{"formula": "tetragonal Ti3RhZn2", "sg": "P4mm, No. 99", "xc": "DFT (PBEsol)", "formation energy [eV/atom]": -0.38}
{"formula": "HfTi3", "sg": "Cmcm", "xc": "r2SCAN+SOC", "formation energy [eV/atom]": 0.03}